## Ce1 N2 Pa1 [R-3m, #166]
DFT-r2SCAN results
wavelength (dip in reflectance): 480 nm
reflectance (dip in reflectance): 24 %

## Pd8Cu2Sn [C2/m]
DFT-r2SCAN results
resistivity times mean free path along worst axis: 16.3 ×10⁻¹⁶ Ω m²